r2SCAN predicts that CuScTe₂ [P3m1] has a mass per unit volume of 5.82 g/cc, an E_compound − E_competing phases of 27 meV atom⁻¹ and a cohesive energy (E_coh) of 4.01 eV atom⁻¹.
r2SCAN predicts that Nb₂W₅Co₆ [R3m] has a mass per unit volume of 14.00 g/cc, an E_compound − E_competing phases of 72 meV atom⁻¹, a cohesive energy (E_coh) of 6.20 eV atom⁻¹ and a density of states at the Fermi level of 0.70 per eV per atom.
r2SCAN+rVV10 predicts that Rb₃Pt₃Sb₂ [R3̄m] has a mass per unit volume of 8.06 g/cc, a cohesive energy (E_coh) of 3.69 eV atom⁻¹ and a density of states at the Fermi level of 0.51 per eV per atom.
HSE06 gives BaAuSb [P6₃/mmc] a mass per unit volume of 8.10 g/cc.
r2SCAN+rVV10 gives BaAu2SiSe4 [I222] a mass per unit volume of 6.74 g/cc, an E_compound − E_competing phases of 26 meV atom⁻¹ and a cohesive energy (E_coh) of 4.03 eV atom⁻¹.
r2SCAN gives Ca3WO6 [R-3] a mass per unit volume of 4.79 g/cc, an E_compound − E_competing phases of -54 meV atom⁻¹ and a cohesive energy (E_coh) of 6.19 eV atom⁻¹.
PBE predicts that RbZn₄Sb₃ [R3̄m] has a mass per unit volume of 5.22 g/cc, an E_compound − E_competing phases of 23 meV atom⁻¹, a cohesive energy (E_coh) of 1.80 eV atom⁻¹ and a density of states at the Fermi level of 0.206 per eV per atom.
r2SCAN predicts that Co₃Ge₂ [C2/m] has a mass per unit volume of 8.45 g/cc, an E_compound − E_competing phases of 303 meV atom⁻¹, a cohesive energy (E_coh) of 4.17 eV atom⁻¹ and a density of states at the Fermi level of 0.42 per eV per atom.
r2SCAN+U gives CoScAlO₄ [Imma] a mass per unit volume of 4.32 g/cc and an E_compound − E_competing phases of 64 meV atom⁻¹.
r2SCAN predicts that Li₄Sn [R3̄m] has a mass per unit volume of 2.71 g/cc, a cohesive energy (E_coh) of 2.30 eV atom⁻¹ and a density of states at the Fermi level of 0.192 per eV per atom.
PBE gives Sc3Ti2Si3 [P63/mcm] a mass per unit volume of 3.69 g/cc, an E_compound − E_competing phases of 10 meV atom⁻¹, a cohesive energy (E_coh) of 5.34 eV atom⁻¹ and a density of states at the Fermi level of 0.98 per eV per atom.
r2SCAN+U predicts that Ni₃Se₄O₁₀Cl₂ [C2/m] has a mass per unit volume of 4.32 g/cc and an E_compound − E_competing phases of -5 meV atom⁻¹.
PBE predicts that Sr₂AuAs [Fm3̄m] has a mass per unit volume of 6.62 g/cc and a cohesive energy (E_coh) of 3.28 eV atom⁻¹.
r2SCAN+rVV10 predicts that GdYS₃ [Cmcm] has a mass per unit volume of 4.97 g/cc, an E_compound − E_competing phases of 18 meV atom⁻¹ and a cohesive energy (E_coh) of 5.96 eV atom⁻¹.
r2SCAN predicts that lithium aluminum hydride [I4̄] has a mass per unit volume of 0.68 g/cc, an E_compound − E_competing phases of 42 meV atom⁻¹ and a cohesive energy (E_coh) of 2.60 eV atom⁻¹. As measured, LiAlH4 (P21/c) has a density of 917 kg/m³ (298 K) and a cohesive energy of 1472.7 kJ/mol (standard enthalpy of atomisation at 298 K).
r2SCAN+D4 gives 3R-tungsten disulfide a mass per unit volume of 7.53 g/cc and an E_compound − E_competing phases of -920 meV atom⁻¹. In the lab, it shows a density of 7.73 g/cm³ (3R).